Simulation summary

When Mg₃N₂ [P6₃/mmc, #194] (biaxially strained by -1.5% in the (0001) plane) is calculated with DFT-PBEsol, the volume is 12.3 Å³ per atom.
We ran AM05 on HgAs₂ [Pna2₁, #33] (remark: doubtful) and found that its hole mass (harmonic mean over directions) is 0.334 m_e.
When Nb5Pd [Cmmm] is calculated with DFT-PBEsol, the volume is 17.0 Å³ per atom.
When Sc₂RbCsO₄ [P6̄m2, #187] is calculated with MACE-MPA-0 (machine-learned potential), the lowest optical phonon at the zone centre (negative if imaginary) is 50.98 cm⁻¹.
We ran PET-OMat-S (machine-learned potential) on Sr₄N₂HI [R3̄m, #166] (remark: without LO-TO splitting) and found that its highest zone-center phonon is 714 cm⁻¹.
When ordered In₀.₂₅Al₀.₇₅Sb [P3m1, #156] is calculated with DFT-PBEsol (remark: without LO-TO splitting), the highest zone-center phonon is 319 cm⁻¹.
We ran PET-MAD-S 1.6 (machine-learned potential) on GaIn₄P₄Sb [Imm2, #44] (P = 6 GPa) (remark: without LO-TO splitting) and found that its highest zone-center phonon is 367 cm⁻¹.
We ran HISS+SOC on In₂Sc₂AlN₅ [Imm2, #44] and found that its calculated smallest direct gap is 3.382 eV.
When Ta₂Se [P4/nmm, #129] is calculated with HSE06+D3(BJ) (remark: without LO-TO splitting), the highest zone-center phonon is 231 cm⁻¹.
We ran PET-OMat-S (machine-learned potential) on SnNi₆V [P4/mmm, #123] (remark: without LO-TO splitting) and found that its highest zone-center phonon is 280 cm⁻¹.
When Ca₂SrNAs [P4/mmm, #123] (lattice fixed to that of SrCa₂NSb) is calculated with DFT-HSE06, the mean distance to the nearest neighbour is 2.674 Å and the mean distance from the As site to its 12 nearest neighbours is 3.519 Å.
When Zn₂Au₂Pd [R3̄m, #166] (P = 6 GPa) is calculated with DFT-r2SCAN, the volume is 14.9 Å³ per atom.
We ran MACE-MPA-0 (machine-learned potential) on YSi₂TaS₈ [I4̄m2, #119] and found that its bulk modulus is 71 GPa.
When AlCuY₂ [P4/mmm, #123] is calculated with DFT-PBEsol (remark: without LO-TO splitting), the highest zone-center phonon is 249 cm⁻¹.
We ran DFT-PBEsol on CsSrBiBr6 [P312] (+1.6% biaxial strain in the (11-20) plane, other dimensions held) and found that its energy relative to the unstrained cell is 1.355 meV/atom and its mean in-plane stress, positive in tension is 0.299 GPa.
When CdAu₂GeSe₂S₂ [P1, #1] is calculated with MACE-MPA-0 (machine-learned potential), the shear modulus (Hill average) is 9.60 GPa, the Young's modulus (Hill average) is 24.61 GPa, the Poisson's ratio (Hill average) is 0.282, the longitudinal speed of sound in a polycrystal is 2.244 km/s, the transverse speed of sound in a polycrystal is 1.237 km/s and the elastic Debye temperature is 137.7 K.